First-principles data

Si(110) with a single hydrogen atom chemisorbed on each first-layer silicon atom, etch step H2O2(g) → H2O (near the surface, with no covalent bond to it) + O (on the site's own Si and its neighbour Si), with the surface's Si-Si (the named bond) parted (the first reaction of H2O2 near the Si-Si chain bond of (*Si)(*SiH)2SiH), 1.25 nm² slab model by RPBE//r²SCAN+rVV10 (remark: not checked against measurements) → adsorption energy before reaction (negative if bound) 0.08 eV, reaction energy (from the separated reactants to the product) -3.99 eV
SiH3SiH2 adsorbed on Si-terminated NbSi2(10-12) precovered with 7.8 CH3 per nm², 1.53 nm² cell by RPBE//rev-vdW-DF2 (remark: the same calculation in rev-vdW-DF2 missed its lab check on clean surfaces; the surface itself rearranges; the layer rearranges into a higher form than its reference, and a lower one may exist; an adsorbed state may be short-lived; may include a further rebuilding of the surface; the clean surface was searched harder than the layer) → change in adsorption energy from the clean surface (positive if weaker) 1.18 eV
a Ga vacancy near the interface of pseudomorphic In0.5Ga0.5As on InP(001), 5.2 Å into the In0.5Ga0.5As from interface 1, at a site bonded to 4 As by HSE (remark: one site in one model; the defect moves or rebonds away from this site; this method missed its lab check) → isotropic In-115 hyperfine coupling of the atom with the most spin (charge state +2) 700.3 MHz
cubic hafnium carbide (HfC) (space group Fm-3m, no. 225), cobalt diffusion by exchange with a vacancy, occupying the C lattice site, associated with a missing C atom by r²SCAN → Bader charge of Co (at the transition state) -1.03 e, magnetic moment of Co (at the transition state) 0 μB, relaxation volume (at the transition state) 15.3 Å³, shortest Co-C distance (at the transition state) 1.86 Å, shortest Co-Hf distance (at the transition state) 2.37 Å
unsupported 6-cation-layer ZrO2 (001) slab cleaved from the monoclinic P21/c phase, unpassivated slab, 2×1 in-plane supercell, 1 La in place of Zr and 1 H interstitial per 54 Å², dopants in the outermost cation plane by r²SCAN+rVV10 (remark: this method missed its lab check) → segregation energy from the film's middle (negative if favorable) -2.202 eV per La
wurtzite AlN, pair made of germanium on the aluminum site and the hydrogen interstitial, charge +1, spin 1/2, about Cs symmetry, nucleus: H with 3 Al at 1.93 to 1.99 Å and 3 N at 2.10 to 2.16 Å, part of the defect and with the most spin by DD-PBE0 on HSE06 geometries (remark: this charge is never the stable one) → isotropic ¹H hyperfine coupling a 1169 MHz, axial ¹H hyperfine coupling b (A∥ = a + 2b) -0.81 MHz, net spin on the atom (in its Voronoi cell) 0.544 electrons
cubic GaAs, pair made of beryllium on the gallium site and sulfur on the arsenic site, charge 0, atom: Be with 1 S at 2.29 Å and 3 As at 2.30 Å, part of the defect by r²SCAN → Bader charge of Be (ground state) 1.56 e
bare Cu(111) slab, F atom (bonded to C; one of 2 alike) of intact adsorbed CF2, areal coverage of 1.14 per square nanometer by RPBE ΔSCF on r²SCAN+rVV10 geometries (remark: its lab check passed, but had no case like this) → core-level F 1s binding energy (from the Fermi level, calibrated to one measured line) 685.90 eV
Zr diffusion along the Σ5 (310)[001] symmetric tilt grain boundary in bcc Mo by RPBE (remark: the same calculation in r2SCAN missed its lab check; may depend on the cell's width) → activation energy including any defect formation (along [001]) 2.82 eV, activation energy in the easiest direction minus the bulk's -1.07 eV, activation energy in the easiest direction minus the bulk's, plus the segregation energy -1.50 eV
initially clean GaN(10-10) with 1.0 nm⁻² of N replaced, each by 3 F, reaction N(surface) + 3 HF(g) → 3 F(surface) + NH3(g), A = 0.99 nm² per surface cell by RPBE//r²SCAN+rVV10 (remark: not checked against measurements) → mean reaction energy (from zero up to this coverage) -3.62 eV
a-InGaO (In:Ga = 3:1), In atom (bonded to 6 O at 2.11 to 2.29 Å) (the lower in coupling of 2 such), undefected host, quenched structure no. 5 by HSE06 on r²SCAN geometries (remark: such values missed their lab check, which had only other elements; a learned potential made the glass) → quadrupole coupling C_Q of ¹¹⁵In 122 MHz
amorphous SiBCN with 8% H (modelled as Si28B24N54C8H10), reaction Si-N + HBr → Si-Br + H-N of one molecule with one Si-N bond, at one 1.67 Å bond picked as typical, with the attacked Si bonded to 3 N and 1 C, and the leaving N to 3 Si at angles of 124° and 140° to the bond by PBE0-D3(BJ) on r²SCAN+rVV10 geometries (remark: the same calculation in r2SCAN+rVV10 missed its lab check on reaction energies; the glass is a bond-switching model; other bonds change too; this glass's gap and easiest reactions may be those of defects; the attacked bond doesn't fully break) → reaction energy (from the free gas and the empty glass, negative if favourable) 4.41 eV